According to r2SCAN, monoclinic InGaTe3 (C2/m, No. 12) has a theoretical energy band gap of 0.00 eV.